Simulation summary

Formula, Space group, Case, Method, Remark, Result
rhombohedral yttrium niobium selenide Y6NbSe12, "R-3, No. 148", -, SOGGA, -, density of states within about 0.4 eV of the Fermi level 0.493 states/eV per atom
monoclinic intermetallic Mn6Fe3Co2Ni, "Cm, No. 8", ε_biax = +1% in the (001) plane, HSE06 hybrid DFT, -, "density of states within about 0.4 eV of the Fermi level 0.751 states/eV per atom; energy relative to the unstrained cell 3.592 meV/atom; mean in-plane stress, positive in tension 5.598 GPa"
monoclinic NiPdRu2SiGe3, "Pm, No. 6", -, HSE06 hybrid DFT, -, density of states within about 0.4 eV of the Fermi level 0.211 states/eV per atom
orthorhombic Ag3Ti3Hf3Hg2Mg, "Cmm2, No. 35", -, r²SCAN+SOC, -, density of states within about 0.4 eV of the Fermi level 0.564 states/eV per atom
orthorhombic niobium palladium silicide NbPdSi, "Pnma, No. 62", "+2% strain along the [100] axis, no transverse cell relaxation", HSE06 hybrid DFT, -, "density of states within about 0.4 eV of the Fermi level 0.420 states/eV per atom; energy relative to the unstrained cell 5.388 meV/atom; uniaxial stress, positive in tension 5.665 GPa"
cubic molybdenum iridium nickel silicide Mo2IrNiSi2, "F-43m, No. 216", 8 GPa, vdW-DF, -, density of states within about 0.4 eV of the Fermi level 0.925 states/eV per atom
tetragonal intermetallic Fe2Ru9Cu, "P4/mmm, No. 123", ε_biax = +1.5% in the (001) plane, r2SCAN meta-GGA, doubtful, "density of states within about 0.4 eV of the Fermi level 0.998 states/eV per atom; spin polarisation near the Fermi level -6.48 %; largest spin moment on one atom 2.739 μB; energy relative to the unstrained cell 5.890 meV/atom; mean in-plane stress, positive in tension 4.602 GPa"
orthorhombic Nb4Ti2ZrHfGe4, "Amm2, No. 38", 8 GPa, GGA-PBEsol, -, density of states within about 0.4 eV of the Fermi level 0.513 states/eV per atom
monoclinic AgGe2Te3, "C2/c, No. 15", "+2% biaxial strain in (010), no Poisson relaxation", DFT-LDA, -, density of states within about 0.4 eV of the Fermi level 0.480 states/eV per atom
trigonal Ta2Sn2SSe7, "P3m1, No. 156", ε_biax = +0.8% in the (0001) plane, rev-vdW-DF2, -, "density of states within about 0.4 eV of the Fermi level 0.370 states/eV per atom; energy relative to the unstrained cell 1.327 meV/atom; mean in-plane stress, positive in tension 1.113 GPa"
trigonal indium iron cobalt nitride In2FeCo9N3, "P-3m1, No. 164", -, GGA-PBEsol, -, density of states within about 0.4 eV of the Fermi level 0.803 states/eV per atom; spin polarisation near the Fermi level -42.99 %; largest spin moment on one atom 3.067 μB
monoclinic intermetallic Cu3Ag6In2, "C2/m, No. 12", -, r2SCAN meta-GGA, -, density of states within about 0.4 eV of the Fermi level 0.279 states/eV per atom
Sn8GePb7, P-4, -2.4% biaxial strain in the (110) plane, SCAN, -, density of states within about 0.4 eV of the Fermi level 0.185 states/eV per atom
tetragonal neptunium silicide NpSi3, "P4/mmm, No. 123", ε_biax = +1.6% in the (001) plane, r2SCAN meta-GGA, -, "density of states within about 0.4 eV of the Fermi level 0.672 states/eV per atom; largest spin moment on one atom 2.993 μB; energy relative to the unstrained cell 5.854 meV/atom; mean in-plane stress, positive in tension 3.607 GPa"
cubic rhodium silver germanide Rh2AgGe, "Pm-3m, No. 221", -, r2SCAN meta-GGA, -, density of states within about 0.4 eV of the Fermi level 0.498 states/eV per atom; energy relative to the Fm-3m order -40.32 meV/atom
monoclinic intermetallic V8CrMo3, "C2/m, No. 12", "+1.5% biaxial strain in (100), no Poisson relaxation", r2SCAN meta-GGA, -, "density of states within about 0.4 eV of the Fermi level 1.188 states/eV per atom; energy relative to the unstrained cell 9.314 meV/atom; mean in-plane stress, positive in tension 6.852 GPa"
Mo2C, Pbcn, +1% biaxial strain in the (100) plane, OFR2, -, density of states within about 0.4 eV of the Fermi level 0.568 states/eV per atom
tetragonal lanthanum nickel nitride La3Ni2N6, "I4/mmm, No. 139", -, MS-B86bl, "doubtful: the average over energy may be far from the value at the Fermi level itself, and can even change the other way", density of states within about 0.4 eV of the Fermi level 0.508 states/eV per atom
orthorhombic Ga2Cu4AgLiS8, "Amm2, No. 38", 15 GPa, r2SCAN meta-GGA, -, density of states within about 0.4 eV of the Fermi level 0.503 states/eV per atom
tetragonal lanthanum copper oxide LaCu2O4, "I4_1/a, No. 88", -, GGA-PBEsol, -, density of states within about 0.4 eV of the Fermi level 0.397 states/eV per atom; spin polarisation near the Fermi level 10.16 %; shear modulus (Hill average) 44.80 GPa; Young's modulus (Hill average) 122.7 GPa; elastic constant C11 195.9 GPa; elastic constant C12 109.1 GPa
trigonal SnF2O3S2, "P3_121, No. 152", -, rev-vdW-DF2, -, density of states within about 0.4 eV of the Fermi level 0.101 states/eV per atom
tetragonal intermetallic Rh5Pt, "P4/mmm, No. 123", -, GGA-PBEsol, -, density of states within about 0.4 eV of the Fermi level 1.429 states/eV per atom
orthorhombic tantalum vanadium germanide TaV3Ge8, "Immm, No. 71", -, r2SCAN meta-GGA, -, density of states within about 0.4 eV of the Fermi level 0.404 states/eV per atom
CdPb3S2SeTe, I4mm, on the lattice of MgPb3S2SeTe, GGA-PBEsol, -, density of states within about 0.4 eV of the Fermi level 0.132 states/eV per atom